formula; system; functional; largest spin moment on one atom [μB]
CrTiBr2Cl4; 2D sheet; PBE; 2.839